Calculations on a-SiO2 in contact with 1L MoTe2 with dielectric-dependent PBE0 (remark: a learned potential made the glass; this method failed its lab check) yield a computed insulator gap of 9.830 eV. With DFT (r2SCAN), we obtain for crystalline NbZrN2 on amorphous HfO2 (remark: a learned potential made the glass) a work function of the parted electrode of 2.524 eV and a unrelaxed work of separation of 2.189 J/m². Calculations on the Ta (110)–Nb2O5 (111) (B-type pentoxide structure) interface with r2SCAN+rVV10 with HSE06 band edges yield an electron barrier of 0.31 eV. With HSE06+SOC, we obtain for In0.25Al0.75Sb/In0.125Al0.3125Ga0.5625Sb on GaSb(001) an electron barrier from the first layer into the second of -0.188 eV, a hole barrier from the first layer into the second of -0.159 eV, a computed first layer's gap of 1.262 eV and a computed second layer's gap of 0.915 eV. Calculations on Au(111) on C(001) (diamond structure) with r2SCAN+rVV10 yield a spacing of 2.01 Å. With r2SCAN+rVV10, we obtain for a FeSe2 (101)/monoclinic Al2O3 (100) junction a work of separation of 0.41 J/m², a shortest distance across of 2.98 Å and an interface dipole of -0.26 eV. With r2SCAN+rVV10 with HSE06 band edges, we obtain for Cmc21 HfGeTe4(010) on F-43m AlP(110) a valence offset (film less substrate) of 0.97 eV and a conduction offset (film less substrate) of -0.64 eV. With r2SCAN+rVV10, we obtain for a Ba2BiSbO6 (10-11)/AlP (110) junction a work of separation of 0.80 J/m², a shortest distance across of 1.75 Å and an interface dipole of -1.95 eV. With DFT (r2SCAN), we obtain for the YGa/c-BN (001) interface an interface energy of 2.51 J/m². With r2SCAN+rVV10, we obtain for the Au (111)–MgO (110) (rock salt structure) interface (remark: this method failed a lab check: a work of adhesion's change between two substrates) a work of separation of 1.28 J/m², a work of adhesion (at most twice the metal's surface energy) of 1.28 J/m² and a contact angle of 87 degrees. In experiments on Au on MgO, the work of adhesion is 0.67 J/m² ((100) face, solid metal particles, ultrahigh vacuum, HRTEM particle shape). With r2SCAN+rVV10, we obtain for P6/mmm YCo5(0001) on I-42d SiO2(101) a shortest distance across of 1.98 Å. With r2SCAN+rVV10 with HSE06 band edges, we obtain for the Ni (100)/K2S3 (010) contact (remark: this method failed a lab check: a barrier's change between two metals on one substrate) an electron barrier of 0.57 eV and a hole barrier of 1.80 eV. With r2SCAN+rVV10, we obtain for a La2O2Te (101)/Ag2GeS3 (100) junction a work of separation of 0.83 J/m², a shortest distance across of 2.29 Å and an interface dipole of -2.44 eV. With r2SCAN+rVV10, we obtain for a Nb4N5 (100)/Cu3Al (021) junction a work of separation of 2.00 J/m², a shortest distance across of 1.91 Å and a contact potential of -1.52 eV. With r2SCAN+rVV10, we obtain for a Nb2AlC (0001)/Mo2N (100) junction a work of separation of 4.65 J/m², a shortest distance across of 2.09 Å and a contact potential of 0.75 eV. Calculations on the ZrZn2/β-Ga2O3 (001) interface with r2SCAN with HSE06 band edges (remark: this method failed its lab check) yield an electron barrier of 0.01 eV and a hole barrier of 4.17 eV.